compound  symmetry  system  functional  result
YLuAl₂O₆  I4̄2m  under an applied pressure of 15 GPa  PET-OMat-S (machine-learned potential)  volume 9 Å³ per atom
Al2PAs  R3m  -  DFT-PBEsol  lowest optical phonon at the zone centre (negative if imaginary) 85.19 cm⁻¹; mean electronic relative permittivity 8.897; long-wavelength refractive index (mean over directions) 2.983; birefringence (extraordinary less ordinary index) 0.000